V2Ru in P-3m1, #164, on the lattice of Ta2Ru
functional: PBEsol
ρ(300 K): 42 uOhm cm

PdNiGe in P4/nmm, +1.5% uniaxial strain along [110], other dimensions held
functional: r²SCAN
⟨dNN⟩: 2.399 Å
minimum distance from Ni to its nearest neighbors: 2.365 Å
largest Ni–ligand distance in the first coordination shell: 2.591 Å

ordered In0.6Ga0.2Al0.2As in Imm2, #44
functional: PET-OMAD-S (machine-learned potential)
B0: 58 GPa

Zr3GeO8 in I-42m, #121, +0.75% shear strain between [001] and [110]
functional: r²SCAN
⟨dNN⟩: 1.943 Å
minimum distance from O to its nearest neighbors: 1.775 Å
largest O–ligand distance in the first coordination shell: 2.184 Å

LiBa2O6I in Fm-3m
functional: DD-RSH-CAM
calculated bandgap energy: 6.4 eV

ordered HgGe0.5Si0.5As2 in I-42m, #121
functional: r²SCAN
atomic volume: 25 A^3/atom

Mo3WN2 in Pmm2, +1% uniaxial strain along [001]
functional: PET-OMat-S (machine-learned potential)
remark: without LO-TO splitting
highest Γ-point phonon frequency: 564 cm⁻¹

SnSi3Ge6 in Cm
functional: HSE06
lattice parameter a: 20.90 Å
lattice parameter b: 4.025 Å
c lattice constant: 5.698 Å
ρ_calc: 4.597 g/cc
⟨dNN⟩: 2.421 Å
conventional-cell β: 105.7 degrees

Ta2AlCo5 in C222, #21
functional: MACE-MPA-0 (machine-learned potential)
lowest q = 0 optical phonon frequency ν_opt (minus sign if imaginary): 73.33 cm⁻¹

ordered Mg0.2Hg0.4Zn0.4S in I-4m2, #119
functional: HSE06
lowest q = 0 optical phonon frequency ν_opt (minus sign if imaginary): 24.19 cm⁻¹

ScAu5Si in P4/mmm, #123
functional: r²SCAN
ρ(300 K): 19 uOhm cm

HfAu2Al in Fm-3m
functional: LDA
density of states within about 0.2 eV of the Fermi energy: 0.295 states/eV per atom
average electron speed at the Fermi level: 8.142 10⁵ m/s

ordered CuGaS1.5Te0.5 in P3m1, #156
functional: rVV10
calculated bandgap energy: 0.0 eV

SrAg2Se2 in P-3m1
functional: PBEsol
average electron effective mass: 0.07 m0

BaLaAuS2Se in Cmcm
functional: HSE06
formation energy: -1.8 eV atom⁻¹

ordered In0.25Ga0.75P0.25Sb0.75 in R3m, #160
functional: PBEsol
B0: 54 GPa